Computed values

Task: estimate the RPBE result for Sn2ZnCd3SSe5 (P3m1).
Answer: calculated min. direct gap 0.779 eV

Q: What does GGA-PBE give for alpha-ditantalum carbide (P-3m1, No. 164)?
A: The electronic DOS in a window of about ±0.2 eV centered on the Fermi energy is 0.235 states/eV per atom and the mean carrier speed at the Fermi energy is 4.456 10⁵ m/s.

Task: estimate the GFN1-xTB (tight binding) result for W5S6Se4 (Cm).
Answer: volume 17.5 Å³ per atom

Q: What does GLLB-SC give for MoSeTe (P63mc)?
A: The calculated min. direct gap is 1.561 eV.

Task: estimate the SevenNet-l3i5 (machine-learned potential) result for InGaAl2O6 (Cm) (remark: without LO-TO splitting).
Answer: maximum zone-center phonon frequency (no LO-TO splitting) 763 cm-1

Task: estimate the GGA-PBE result for Ba4BiSb (I4mm, No. 107) (-0.8% biaxial strain parallel to (001)).
Answer: electronic DOS in a window of about ±0.2 eV centered on the Fermi energy 0.641 states/eV per atom, elastic strain energy 0.784 meV atom⁻¹ and mean in-plane stress (negative in compression) -0.321 GPa

Q: What does MACE-MPA-0 (machine-learned potential) give for Nb3MoN4 (Pm-3m) (remark: without LO-TO splitting)?
A: The maximum zone-center phonon frequency (no LO-TO splitting) is 361 cm-1.

Task: estimate the GGA-PBEsol result for LiZnAuSn (F-43m, No. 216).
Answer: electronic DOS in a window of about ±0.2 eV centered on the Fermi energy 0.237 states/eV per atom and mean carrier speed at the Fermi energy 10.64 10⁵ m/s

Task: estimate the optB88-vdW result for Mn2Ni2N (Cmmm, No. 65) (at a pressure of 6 GPa).
Answer: magnetic moment 1.20 μB/atom

Task: estimate the LAK result for berthierite (FeSb2S4) (+2.4% biaxial strain parallel to (001)).
Answer: calculated bandgap energy 0.96 eV

Q: What does rev-vdW-DF2 give for TaSTe (P-6m2, No. 187)?
A: The formation energy is -0.70 eV per atom.

Task: estimate the GGA-PBEsol result for RuSi2 (Fm-3m, No. 225) (cell parameters taken from CoSi2).
Answer: electronic DOS in a window of about ±0.2 eV centered on the Fermi energy 0.611 states/eV per atom